Calculated properties

* TiTaO4 in Cmm2: r2SCAN+U distance to the next valence band of its spin 0.42 eV
* CaLa8Rh4 in C2/m: r2SCAN formation energy -0.54 eV/atom
* Ag2B2SeS3 in C2: r2SCAN mean Bader charge (Ag) 0.44 e, mean Bader charge (B) 1.42 e, mean Bader charge (Se) -0.58 e, mean Bader charge (S) -1.04 e
* MgO in P6_3mc: HSE06 theoretical least direct gap 5.24 eV, theoretical band gap with spin-orbit coupling 5.24 eV; vs experimental value: MgO (Fm-3m): band gap 7.8 eV (direct), band gap 7.83 eV
* Rb2NpSe3 in C2/m: r2SCAN+rVV10 nearest neighbours (Np–Se) 2.86 Å, nearest neighbours (Rb–Se) 3.25 Å
* SrAl2Te2Se2 in Cccm: r2SCAN+rVV10 bulk modulus 31 GPa
* Sr3Ni3Si7 in Amm2: r2SCAN states at the Fermi level per eV per atom of its element (Sr 4d) 0.29, states at the Fermi level per eV per atom of its element (Ni 3d) 0.36, states at the Fermi level per eV per atom of its element (Si 3p) 0.27
* Na3Th(PO4)(P2O7) in P-1: r2SCAN elastic constant (C45) 7.0 GPa, elastic constant (C46) 0.6 GPa, elastic constant (C56) 0.6 GPa
* MgPd6Te2 in P-62m: r2SCAN colour CIELAB (L*) 80, colour CIELAB (a*) -3, colour CIELAB (b*) 5, colour CIELAB (C*) 6
* Cr2Pd6Au in Fmmm: r2SCAN theoretical band gap 0.00 eV
* Ba2CuO2Br in R-3m: r2SCAN+rVV10 quadrupole coupling size (Cu) 55.7 MHz, highest NQR line (Cu) 27.9 MHz, field gradient Vzz (O) 5.86 ×10²¹ V/m², field gradient's asymmetry (O) 0.00, quadrupole coupling size (O) 3.62 MHz, highest NQR line (O) 1.09 MHz
* C15H12MoN2O6 in P-1: r2SCAN+rVV10 shifted to the HSE06 gap refractive index at long wavelengths 2.09, electronic permittivity 4.37, refractive index at 589 nm 2.32, birefringence at long wavelengths 0.851, birefringence at 589 nm 1.365, onset of direct absorption at 1 per μm 1.92 eV
* SrPuBr6 in R-3: r2SCAN+U field gradient Vzz (Sr) -0.121 ×10²¹ V/m², field gradient's asymmetry (Sr) 0.00, quadrupole coupling size (Sr) 0.890 MHz, highest NQR line (Sr) 0.148 MHz, field gradient Vzz (Br) 14.2 ×10²¹ V/m², field gradient's asymmetry (Br) 0.29
* MnRe2O8 in C2/m: r2SCAN+U+rVV10 shifted to the HSE06 gap refractive index at 589 nm (at 27° from c) 2.08, refractive index at 589 nm (along b) 2.12, refractive index at 589 nm (at 29° from a) 2.15
* Sr2Ga2Ge3 in Cmcm: r2SCAN interband ε2 (0.5 eV) 65, interband ε2 (0.75 eV) 52, interband ε2 (1 eV) 38, interband ε2 (1.25 eV) 30, interband ε2 (1.5 eV) 24, interband ε2 (2 eV) 20
* W6Mo2Cr in Fmmm: r2SCAN plasma frequency 6.86 eV, rms Fermi velocity 7.92 ×10⁵ m/s, resistivity times mean free path 8.78 ×10⁻¹⁶ Ω m², lowest plasma frequency 6.49 eV, highest plasma frequency 7.14 eV, resistivity times mean free path along best axis 7.80 ×10⁻¹⁶ Ω m²
* BaB4O7 in Pnma: r2SCAN mean Bader basin volume (Ba) 21.0 Å³, mean Bader basin volume (B) 1.2 Å³, mean Bader basin volume (O) 11.6 Å³
* C22H16F6O2S2 in P-1: r2SCAN+rVV10 formation energy -0.35 eV/atom
* C6H10S in C2/c: r2SCAN+rVV10 mean Bader basin volume (C) 11.1 Å³, mean Bader basin volume (H) 6.9 Å³, mean Bader basin volume (S) 25.4 Å³
* Ca2Mg3Si4 in C2/m: r2SCAN states at the Fermi level 0.28 per eV per atom
* Tl2PbHgCl6 in R3: r2SCAN+rVV10 formation energy -1.14 eV/atom
* UFe5Sn in Pnma: r2SCAN states at the Fermi level per eV per atom of its element (U 6d) 0.40, states at the Fermi level per eV per atom of its element (U 5f) 1.31, states at the Fermi level per eV per atom of its element (Fe 3d) 0.41, states at the Fermi level per eV per atom of its element (Sn 5s) 0.020, states at the Fermi level per eV per atom of its element (Sn 5p) 0.35
* Mg2Pd8As in Immm: r2SCAN absorption of a small sphere in water (400 to 700 nm) 20 μm²/μm³, absorption of a small sphere in water (700 to 1350 nm) 4.7 μm²/μm³
* Cs2Ag2CaBr6 in C2/m: r2SCAN+rVV10 mean electron effective mass 0.40 m_e